Simulation summary

| formula | symmetry | method | remark | total magnetic moment per atom [μ_B/atom] |
|---|---|---|---|---|
| Dy2Pd4Ga3 | Cmce | DFT-r2SCAN | 4f moments left out | 0.00 |
| CaAg8Zn15Ga8S32 | I-4 | r2SCANh | - | 0.00 |